First-principles data

Compound & Symmetry & Case & Functional & Result \\
\hline
GaTiSbO$_6$ & P4$_2$nm & holes & r²SCAN+SOC & Seebeck coefficient (1e+18 cm⁻³ doping, 600 K) 641 uV/K; Seebeck coefficient (1e+19 cm⁻³ doping, 600 K) 443 uV/K; Seebeck coefficient (1e+20 cm⁻³ doping, 600 K) 250 uV/K; Seebeck coefficient (1e+21 cm⁻³ doping, 600 K) 89 uV/K \\
ordered BaTe$_{0.2}$Se$_{0.8}$ & Immm & at 300 K & r²SCAN+rVV10 & median MFP of heat-carrying phonons 31 nm; median group velocity v$_g$ of the heat carriers 1.7 km/s; median relaxation time of heat-carrying phonons 17 ps \\